Simulation summary

Calculations on an O atom (neighbours Ga at 1.83 Å (which has 4 O), Zn at 1.84 Å (4 O), Zn at 1.94 Å (5 O)) in amorphous Ga-Zn oxide (Ga:Zn = 1:2) (defect-free, quenched sample 3, 1 eV broadening, energy scale calibrated to ZnO's measured peak) with LAK with a full core hole on r2SCAN geometries (remark: not checked against measurements; a learned potential made the glass) yield an oxygen K-edge photoabsorption cross section at peak 1 of 3 of 0.87 Mb, an O K-edge absorption cross section at the 2nd of 3 peaks of 1.00 Mb and an O K-edge NEXAFS cross section at the 3rd of 3 maxima of 0.58 Mb.
Calculations on an O atom (neighbours Zn at 1.90 Å (which has 4 O), Zn at 1.97 Å (4 O), Zn at 2.01 Å (4 O), In at 2.07 Å (5 O); 2.3 Å from the defect) at an O vacancy (charge +2; the missing O was bonded to 2 In and 2 Zn; nearest metals In at 2.2 Å, Zn at 2.3 Å, Zn at 2.5 Å, In at 2.7 Å and Zn at 2.9 Å) in In-Zn-O in the amorphous phase (In:Zn at. ratio 1:1) (1 eV line broadening, absolute energy scale set by the measured peak of ZnO) with r2SCAN with half a core hole (remark: not checked against measurements; a learned potential made the glass; includes a lasting rearrangement of the glass) yield an oxygen K-edge photoabsorption cross section at peak 1 of 4 of 0.88 Mb, an O K-edge absorption cross section at the 2nd of 4 peaks of 1.11 Mb, an O K-edge NEXAFS cross section at the 3rd of 4 maxima of 0.81 Mb and an oxygen K-edge X-ray absorption cross section at peak 4 of 4 of 0.46 Mb.
With r2SCAN with a full core hole, we obtain for an O atom (neighbours In at 2.08 Å (which has 6 O), In at 2.10 Å (5 O), In at 2.14 Å (5 O); 2.88 Å from the defect) at an O vacancy (charge 0; the missing O was bonded to 3 In; nearest metals In at 1.6 Å, In at 2.0 Å, In at 2.3 Å, In at 3.6 Å and In at 3.6 Å) in In-Zn-O in the amorphous phase (In:Zn at. ratio 2:1) (1 eV line broadening, absolute energy scale set by the measured peak of ZnO) (remark: not checked against measurements; a learned potential made the glass; it may ionize in a larger cell) an oxygen K-edge photoabsorption cross section at peak 1 of 4 of 0.95 Mb, an O K-edge absorption cross section at the 2nd of 4 peaks of 0.65 Mb, an O K-edge NEXAFS cross section at the 3rd of 4 maxima of 0.62 Mb and an oxygen K-edge X-ray absorption cross section at peak 4 of 4 of 0.51 Mb.
Calculations on an O atom (neighbours Zn at 1.90 Å (which has 4 O), Zn at 1.94 Å (3 O), Zn at 2.01 Å (4 O), Zn at 2.06 Å (3 O); 2.82 Å from the defect) at an O vacancy (charge 0; the missing O was bonded to 4 Zn; nearest metals Zn at 1.5 Å, Zn at 1.7 Å, Zn at 2.0 Å, Zn at 2.1 Å and Zn at 2.8 Å) in Ga-Zn-O in the amorphous phase (Ga:Zn at. ratio 1:5) (1 eV line broadening, absolute energy scale set by the measured peak of ZnO) with LAK with a full core hole on r2SCAN geometries (remark: not checked against measurements; a learned potential made the glass) yield an oxygen K-edge photoabsorption cross section at peak 1 of 3 of 0.97 Mb, an O K-edge absorption cross section at the 2nd of 3 peaks of 0.39 Mb and an O K-edge NEXAFS cross section at the 3rd of 3 maxima of 0.41 Mb.
With LAK with a full core hole on r2SCAN geometries, we obtain for the mean spectrum of 8 random O atoms in a-InGaZnO4 model prepared by cooling at 3 K/ps (quenched structure 8, no defects, broadening of 1 eV, energy axis shifted so the ZnO peak matches experiment) (remark: not checked against measurements; a learned potential made the glass) an oxygen K-shell absorption cross-section σ at the spectrum's only peak of 0.94 Mb.
With r2SCAN with half a core hole, we obtain for an O atom (neighbours Ga at 1.83 Å (which has 4 O), Zn at 1.92 Å (4 O), Zn at 2.00 Å (3 O); 3.23 Å from the defect) at an O vacancy (charge 0; the missing O was bonded to 4 Zn; nearest metals Zn at 1.8 Å, Zn at 1.8 Å, Zn at 1.9 Å, Zn at 3.0 Å and Ga at 3.3 Å) in amorphous Ga-Zn oxide (Ga:Zn = 1:1) (1 eV broadening, energy scale calibrated to ZnO's measured peak) (remark: not checked against measurements; a learned potential made the glass) an oxygen K-edge photoabsorption cross section at peak 1 of 3 of 0.93 Mb, an O K-edge absorption cross section at the 2nd of 3 peaks of 0.83 Mb and an O K-edge NEXAFS cross section at the 3rd of 3 maxima of 0.61 Mb.
Calculations on an O atom (neighbours Zn at 1.89 Å (which has 4 O), Zn at 2.01 Å (4 O), Zn at 2.02 Å (4 O), In at 2.31 Å (5 O); 3.3 Å from the defect) at an O vacancy (charge +2; the missing O was bonded to 2 In and 2 Zn; nearest metals In at 2.1 Å, Zn at 2.4 Å, In at 2.5 Å, Zn at 2.7 Å and Zn at 2.9 Å) in amorphous InGaZnO_x (In/Ga/Zn molar ratio 5/1/3) (1 eV line broadening, absolute energy scale set by the measured peak of ZnO) with r2SCAN with a full core hole (remark: not checked against measurements; a learned potential made the glass; includes a lasting rearrangement of the glass) yield an oxygen K-edge photoabsorption cross section at peak 1 of 3 of 1.18 Mb, an O K-edge absorption cross section at the 2nd of 3 peaks of 0.87 Mb and an O K-edge NEXAFS cross section at the 3rd of 3 maxima of 0.56 Mb.
Calculations on an O atom (neighbours In at 2.06 Å (which has 5 O), In at 2.17 Å (6 O), Zn at 2.17 Å (5 O), In at 2.18 Å (6 O)) in amorphous InGaZnO_x (In/Ga/Zn molar ratio 4/2/3) (quenched structure 6, no defects, broadening of 1 eV, energy axis shifted so the ZnO peak matches experiment) with LAK with a full core hole on r2SCAN geometries (remark: not checked against measurements; a learned potential made the glass) yield an oxygen K-edge photoabsorption cross section at peak 1 of 4 of 1.10 Mb, an O K-edge absorption cross section at the 2nd of 4 peaks of 0.62 Mb, an O K-edge NEXAFS cross section at the 3rd of 4 maxima of 0.62 Mb and an oxygen K-edge X-ray absorption cross section at peak 4 of 4 of 0.58 Mb.
Calculations on an O atom (neighbours Ga at 1.87 Å (which has 4 O), Ga at 2.06 Å (5 O), In at 2.12 Å (6 O)) in In-Ga-O in the amorphous phase (In:Ga at. ratio 1:5) (quenched structure 4, no defects, broadening of 1 eV, energy axis shifted so the ZnO peak matches experiment) with r2SCAN with a full core hole (remark: not checked against measurements; a learned potential made the glass) yield an oxygen K-edge photoabsorption cross section at peak 1 of 3 of 1.19 Mb, an O K-edge absorption cross section at the 2nd of 3 peaks of 0.65 Mb and an O K-edge NEXAFS cross section at the 3rd of 3 maxima of 0.79 Mb.
With r2SCAN with a full core hole, we obtain for an O atom (neighbours Zn at 1.89 Å (which has 4 O), In at 2.01 Å (5 O), In at 2.12 Å (6 O)) in amorphous InGaZnO_x (In/Ga/Zn molar ratio 1/4/1) (quenched structure 5, no defects, broadening of 1 eV, energy axis shifted so the ZnO peak matches experiment) (remark: not checked against measurements; a learned potential made the glass) an oxygen K-edge photoabsorption cross section at peak 1 of 4 of 0.91 Mb, an O K-edge absorption cross section at the 2nd of 4 peaks of 0.85 Mb, an O K-edge NEXAFS cross section at the 3rd of 4 maxima of 0.53 Mb and an oxygen K-edge X-ray absorption cross section at peak 4 of 4 of 0.43 Mb.
With LAK with a full core hole on r2SCAN geometries, we obtain for an O atom (neighbours Zn at 1.91 Å (which has 4 O), Zn at 1.93 Å (4 O), In at 2.02 Å (5 O)) in In-Zn-O in the amorphous phase (In:Zn at. ratio 1:5) (quenched structure 6, no defects, broadening of 1 eV, energy axis shifted so the ZnO peak matches experiment) (remark: not checked against measurements; a learned potential made the glass) an oxygen K-edge photoabsorption cross section at peak 1 of 4 of 0.73 Mb, an O K-edge absorption cross section at the 2nd of 4 peaks of 0.75 Mb, an O K-edge NEXAFS cross section at the 3rd of 4 maxima of 0.65 Mb and an oxygen K-edge X-ray absorption cross section at peak 4 of 4 of 0.42 Mb.
With LAK with a full core hole on r2SCAN geometries, we obtain for an O atom (of a hydroxyl; neighbours Zn at 2.14 Å (which has 5 O), In at 2.18 Å (5 O), In at 2.36 Å (6 O), In at 2.50 Å (6 O); H at 0.978 Å; 0.98 Å from the defect) at interstitial H (charge +1; as a hydroxyl; nearest metals In at 2.3 Å, In at 2.5 Å, In at 2.6 Å, Zn at 2.7 Å and In at 2.8 Å) in amorphous In-Ga-Zn oxide (In:Ga:Zn = 3:2:1) (1 eV broadening, energy scale calibrated to ZnO's measured peak) (remark: not checked against measurements; a learned potential made the glass) an oxygen K-edge photoabsorption cross section at peak 1 of 3 of 1.31 Mb, an O K-edge absorption cross section at the 2nd of 3 peaks of 0.87 Mb and an O K-edge NEXAFS cross section at the 3rd of 3 maxima of 0.36 Mb.